According to r2SCAN-D4/SMD//B3LYP-D4, the aqueous oxidation of the Si-Si bond of Si(OH)3-SiH2CH3 (a cluster model of carbon-doped silicon) by HO2⁻ (3 further explicit waters, etchant at 1 mol/L, multistep oxidation) (remark: this method missed its lab check) has a reactant-complex free energy at 25 °C, referenced to the free reactants of -18.7 kJ mol⁻¹, a ΔG of TS1 for Si-O bond formation at 25 °C with respect to the separate reactants of 22.0 kJ mol⁻¹, a ΔG(separated reactants → intermediate adduct) at 25 °C of 2.2 kJ mol⁻¹, a Gibbs energy at 25 °C of the second activated complex (formation of Si–O, scission of Si–Si and O–O, transfer of hydrogen) taking the separated reactants as zero of -1.8 kJ mol⁻¹ and a ΔG(separated reactants → product complex) at 25 °C of -565.9 kJ mol⁻¹.